r2SCAN gives ordered KNa0.5Li0.5Te0.5Se0.5 (space group I2_12_12_1, No. 24) an average electron effective mass of 0.27 m₀.
optPBE-vdW predicts that Al3AsP2 (space group Cm, No. 8) (remark: doubtful) has an average electron effective mass of 0.33 m₀.
r2SCAN predicts that AgCu3Sr2Te4 (space group C222, No. 21) has an average electron effective mass of 0.26 m₀.
mTASK gives CaF2MgS (space group P4mm, No. 99) an average electron effective mass of 0.61 m₀.
LDA predicts that K2TlCl3 (space group Immm) has an average electron effective mass of 0.61 m₀.
vdW-DF-cx predicts that BrGaI (space group C2/m, No. 12) has an average electron effective mass of 0.30 m₀.
r2SCAN predicts that AsBi3Mg2 (space group C2, No. 5) has an average electron effective mass of 0.08 m₀.
LDA predicts that PbS2Zn (space group Pmn2_1, No. 31) (remark: doubtful: the gap is so narrow that the bands may be inverted) has an average electron effective mass of 0.25 m₀.
GFN1-xTB (tight binding) predicts that ordered Sn0.2Si0.8C (space group I-4m2, No. 119) has an average electron effective mass of 0.44 m₀.
r2SCAN predicts that AsCsMg (space group P4/nmm, No. 129) has an average electron effective mass of 0.42 m₀.
PBEsol+D3(BJ) predicts that Ga2MgS2SeTe (space group P1, No. 1) has an average electron effective mass of 0.21 m₀.
WC gives AuClINa (space group R3m, No. 160) an average electron effective mass of 0.46 m₀.
GLLB-SC gives Zn4STe3 (space group P3m1) an average electron effective mass of 0.15 m₀.
WC predicts that ordered K0.5Na0.5LiSe (space group P4mm, No. 99) has an average electron effective mass of 0.25 m₀.
LDA (VWN) gives BrH2La (space group R-3m, No. 166) an average electron effective mass of 2.71 m₀.
r2SCAN predicts that Al2O5SrZn (space group C2, No. 5) has an average electron effective mass of 0.39 m₀.
LAK predicts that ordered CdSiP0.5Sb1.5 (space group C2, No. 5) has an average electron effective mass of 0.13 m₀.
TASK predicts that AuGaSe2 (space group I-42m, No. 121) has an average electron effective mass of 0.53 m₀.
PBEsol gives BeMgO2 (space group Cm, No. 8) an average electron effective mass of 0.42 m₀.
r2SCAN predicts that BeS2Se2Zn3 (space group Amm2, No. 38) has an average electron effective mass of 0.22 m₀.
r2SCAN+D3(BJ)-ATM gives BaCaGeS4 (space group P2_1/m, No. 11) an average electron effective mass of 0.80 m₀.
HSE06 predicts that Ca3PbO5 (space group P-43m) has an average electron effective mass of 0.41 m₀.
r2SCAN+D4 gives ordered Ba0.5Sr0.5Al0.5Ga1.5O4 (space group P3, No. 143) an average electron effective mass of 0.38 m₀.
r2SCAN gives Cd7Se5Te2 (space group R3m) an average electron effective mass of 0.09 m₀.